Calculated properties

orthorhombic CaGe3S4 in Cmcm
functional: DFT-r2SCAN
number of 4s electrons per germanium atom in filled states: 1.9
DOS-weighted average of E − E_VBM over occupied Ge 4s states: -7.07 eV
number of 4p electrons per germanium atom in filled states: 1.9
number of 3p electrons per sulfur atom in filled states: 4.7
DOS-weighted average of E − E_VBM over occupied S 3p states: -3.55 eV

SrAu2InGa in I-4m2
functional: DFT-r2SCAN
bulk modulus B: 70 GPa

tetragonal InCa2SrN in P4/mmm
functional: r2SCAN+rVV10
nitrogen electric field gradient (V_zz): 0.50 ×10²¹ V/m²
quadrupole asymmetry parameter for nitrogen: 0.66
N quadrupolar coupling magnitude: 0.249 MHz
max. NQR freq. (N): 0.228 MHz

monoclinic RhCuTe4 in P2/m
functional: r2SCAN+rVV10
absorptive part of the interband relative permittivity at 0.5 eV: 16
absorptive part of the interband relative permittivity at 0.75 eV: 34
absorptive part of the interband relative permittivity at 1 eV: 32
absorptive part of the interband relative permittivity at 1.25 eV: 27
absorptive part of the interband relative permittivity at 1.5 eV: 25
absorptive part of the interband relative permittivity at 2 eV: 25

tetragonal WRb3F7 in P4/mbm
functional: DFT-HSE06
calculated VBM–CBM gap: 2.16 eV

cubic Rh7Y4As6 in Im-3m
functional: DFT-r2SCAN
number of 4d electrons per yttrium atom in filled states: 2.1
normalized first moment of the occupied Y 4d projected density of states about E_F: -3.57 eV
number of 4d electrons per rhodium atom in filled states: 8.3
normalized first moment of the occupied Rh 4d projected density of states about E_F: -3.06 eV
number of 4s electrons per arsenic atom in filled states: 1.5
normalized first moment of the occupied As 4s projected density of states about E_F: -12.21 eV

rhombohedral SnAu4Mg2Y in R-3m
functional: DFT-r2SCAN
absorptive part of the interband relative permittivity at 3 eV: 11
absorptive part of the interband relative permittivity at 5 eV: 4.4

monoclinic PuPbAgO5 in C2/c
functional: r2SCAN shifted to the HSE06 gap
refractive index in the long-wavelength limit: 2.43
ε_∞: 5.92
index of refraction at 589 nm: 3.03
optical anisotropy Δn in the long-wavelength limit: 0.170
refractive-index anisotropy at 589 nm: 0.683
direct absorption edge (α = 1 μm⁻¹): 2.07 eV